Computed values

Sc6RuBi2 [P-62m] was studied in r²SCAN+SOC, where its electronic density of states near the Fermi level (within about 0.4 eV) equals 0.930 states/eV per atom.
Within hybrid DFT (HSE06), neutral Nb on the Pt site (NbPt) (next to 3 Nb and 9 Pt) in NbPt7 [C2/m] (32 atoms per supercell) is found to have an electronic density of states near the Fermi level (within about 0.4 eV) of 0.514 states/eV per atom.
Within rev-vdW-DF2, Zr2TiSe3Te3 [Cm] is found to have an electronic density of states near the Fermi level (within about 0.4 eV) of 0.364 states/eV per atom.
Within HSE03, Mg3Pd [P6_3cm] is found to have an electronic density of states near the Fermi level (within about 0.4 eV) of 0.385 states/eV per atom.
Neutral Ti on the Hf site (TiHf) (next to 3 S and 3 Se) in Hf2Ti2SSe7 [P3m1] (36 atoms per supercell) was studied in r²SCAN+D3(BJ), where its electronic density of states near the Fermi level (within about 0.4 eV) equals 0.224 states/eV per atom.
Within DFT (PBEsol), Sc3Cu6Ga5 [C2/m] is found to have an electronic density of states near the Fermi level (within about 0.4 eV) of 0.501 states/eV per atom.
Within DFT (PBEsol), Pt2GeSi [Pmma] is found to have an electronic density of states near the Fermi level (within about 0.4 eV) of 0.189 states/eV per atom.
Ir3Co4 [P-1] was studied in DFT (r2SCAN), where its electronic density of states near the Fermi level (within about 0.4 eV) equals 1.238 states/eV per atom, its spin polarization near EF equals -17.21 % and its maximum local spin moment equals 1.969 Bohr magnetons.
Within DFT (PBEsol), Ba2Ir2BSn2 [C2/m] is found to have an electronic density of states near the Fermi level (within about 0.4 eV) of 0.433 states/eV per atom.
Within vdW-DF-cx, neutral Cu on the Rh site (CuRh) (8-fold site) in Rh3CuAl2 [P4/mmm] (24 atoms per supercell) is found to have an electronic density of states near the Fermi level (within about 0.4 eV) of 0.444 states/eV per atom.
Within vdW-DF3-opt2, neutral interstitial He (He_{i}) in YRhAl5 [P4/mmm] (56 atoms per supercell) (remark: doubtful) is found to have an electronic density of states near the Fermi level (within about 0.4 eV) of 0.249 states/eV per atom.
Cd substituting for Cu (CdCu) in PdCuF6 [R-3] (site fraction 1/4) was studied in DFT (r2SCAN) (remark: doubtful: the cells may differ in a second way, such as a distortion that only some of them made, so their differences needn't come from the stated change), where its electronic density of states near the Fermi level (within about 0.4 eV) equals 0.175 states/eV per atom.
Au substituting for Rh (AuRh) in A15 Cr3Rh (site fraction 1/8) was studied in DFT (PBEsol), where its electronic density of states near the Fermi level (within about 0.4 eV) equals 1.390 states/eV per atom.
Zr substituting for V (15-fold site) in V6Cr7 [R-3m] (1 in 24) was studied in DFT (r2SCAN), where its electronic density of states near the Fermi level (within about 0.4 eV) equals 0.978 states/eV per atom.
The neutral Nb vacancy (VNb) (site 1 of 5) in TiNb14Al [P4/mmm] (32 atoms per supercell) was studied in hybrid DFT (HSE06), where its electronic density of states near the Fermi level (within about 0.4 eV) equals 0.956 states/eV per atom.
ScZr4Se8 [R-3m] was studied in DFT (PBEsol), where its electronic density of states near the Fermi level (within about 0.4 eV) equals 0.404 states/eV per atom.